Within r²SCAN+rVV10, CF4 on trimethylsilylated α-cristobalite SiO2(101) (2.4 OSiMe3 and 2.4 OH per nm²) (coverage 0.61 × 10¹⁴ cm⁻², molecular state) (remark: one of several forms of this termination) is found to have a deformation energy of the surface of 0.03 eV, a deformation energy of the adsorbate of 0.00 eV, an interaction energy of the deformed adsorbate and surface of -0.34 eV, a nonlocal dispersion term of the adsorption energy of -0.26 eV, a zero-point energy change on adsorption of 0.02 eV and a highest harmonic wavenumber of the adsorbate of 1243 cm-1. atomic N adsorbed on Si(111), with one CH3 on each top Si atom (coverage of 0.87 × 10¹⁴ cm⁻²) was studied in r²SCAN+rVV10 (remark: a bond of the surface opens), where its deformation energy of the surface equals 2.66 eV, its interaction energy of the deformed adsorbate and surface equals -6.47 eV, its nonlocal dispersion term of the adsorption energy equals -0.10 eV, its zero-point energy change on adsorption equals 0.11 eV and its highest harmonic wavenumber of the adsorbate equals 909 cm-1. EtCpH adsorbed on hydroxylated α-Al2O3(0001), with 15.3 bridging OH per nm² (coverage 0.73 × 10¹⁴ cm⁻², molecular state) was studied in r²SCAN+rVV10, where its deformation energy of the surface equals 0.02 eV, its deformation energy of the adsorbate equals 0.01 eV, its interaction energy of the deformed adsorbate and surface equals -0.78 eV and its nonlocal dispersion term of the adsorption energy equals -0.41 eV. CH2 adsorbed on amorphous HfO2 with 6.7 OH per nm² (coverage 0.84 per nm², intact) was studied in r²SCAN+rVV10 (remark: one small patch, and a learned potential made the glass; at best metastable, as a reacted form is lower in r2SCAN+rVV10; a bond of the surface opens), where its deformation energy of the surface equals 1.73 eV, its deformation energy of the adsorbate equals 0.38 eV, its interaction energy of the deformed adsorbate and surface equals -4.54 eV, its nonlocal dispersion term of the adsorption energy equals -0.17 eV, its zero-point energy change on adsorption equals 0.26 eV and its highest harmonic wavenumber of the adsorbate equals 3011 cm-1.